First-principles data

Sn_5 cluster on hydroxylated α-Al$_2$O$_3$(0001) with 15.3 bridging OH groups per nm², lowest-energy non-flat-lying structure; r2SCAN+rVV10; shortest Sn-Sn distance within the cluster 2.80 Å; shortest distance to a surface O atom 2.23 Å; net Bader charge on the cluster -0.01 e; net Hirshfeld spin moment on the cluster 0.0 μB; adhesion energy against the free cluster frozen in this shape (positive if bound) 1.32 eV
Sn3 cluster adsorbed on the bare (100) surface of distorted cubic TaN, energetically best arrangement flat on the substrate; DFT (PBEsol) (remark: a soft, vacancy-free slab, unlike the real crystal); shortest Sn-Sn distance within the cluster 3.05 Å; shortest distance to a surface N atom 2.29 Å; net Bader charge on the cluster 0.21 e; net Hirshfeld spin moment on the cluster 0.0 μB; adhesion energy against the free cluster frozen in this shape (positive if bound) 5.90 eV